formula; symmetry; theory; optical absorption per unit volume of a small spherical particle in water between 400 and 700 nm [μm²/μm³]; optical absorption per unit volume of a small spherical particle in water between 700 and 1350 nm [μm²/μm³]
YCo2RuC; P4/mmm; DFT (r2SCAN); 12; 4.1